Calculated properties

Ni$_{3}$SiH (Pm$\bar{3}$m, cubic)
functional: r2SCAN
density ρ: 7.72 g/cm3
cohesive energy of the solid: 4.50 eV per atom
DOS at E$_{F}$: 0.719 per eV per atom

CoOs7 (P-6m2)
functional: r2SCAN
density ρ: 21.20 g/cm3
decomposition energy ΔE$_{d}$ (compound minus competing phases): 82 meV/atom
cohesive energy of the solid: 7.61 eV per atom
DOS at E$_{F}$: 0.69 per eV per atom

ordered Sr$_{0.5}$Ca$_{0.5}$CO$_{3}$ (Pmc2$_{1}$, orthorhombic)
functional: r2SCAN
density ρ: 3.34 g/cm3
decomposition energy ΔE$_{d}$ (compound minus competing phases): 3 meV/atom
cohesive energy of the solid: 6.06 eV per atom

Ba-Ag-Al compound BaAg$_{2}$Al$_{3}$ (P6/mmm, hexagonal)
functional: r2SCAN
density ρ: 5.59 g/cm3
decomposition energy ΔE$_{d}$ (compound minus competing phases): 31 meV/atom
cohesive energy of the solid: 3.35 eV per atom
DOS at E$_{F}$: 0.32 per eV per atom

Mg-Ti-Al compound Mg$_{16}$TiAl$_{12}$ (I$\bar{4}$3m, cubic)
functional: r2SCAN
density ρ: 2.25 g/cm3
decomposition energy ΔE$_{d}$ (compound minus competing phases): 49 meV/atom
cohesive energy of the solid: 2.62 eV per atom
DOS at E$_{F}$: 0.46 per eV per atom

BaSb$_{2}$Se$_{4}$ (P2$_{1}$/c, monoclinic)
functional: r2SCAN
density ρ: 5.40 g/cm3
decomposition energy ΔE$_{d}$ (compound minus competing phases): -16 meV/atom
cohesive energy of the solid: 3.40 eV per atom

pyrochlore Hf$_{2}$La$_{2}$O$_{7}$ (Fd$\bar{3}$m, cubic)
functional: r2SCAN
density ρ: 7.93 g/cm3
decomposition energy ΔE$_{d}$ (compound minus competing phases): -70 meV/atom
cohesive energy of the solid: 7.53 eV per atom
measured: density 7.84 g/cm³ (pyrochlore)

Fe2B7 (Pbam)
functional: r2SCAN
density ρ: 4.83 g/cm3
decomposition energy ΔE$_{d}$ (compound minus competing phases): 15 meV/atom
cohesive energy of the solid: 5.95 eV per atom
DOS at E$_{F}$: 0.17 per eV per atom